First-principles data

Task: estimate the r²SCAN result for the Ti₂CrRh(211) surface [P4/mmm].
Answer: specific surface energy 2.49 J/m2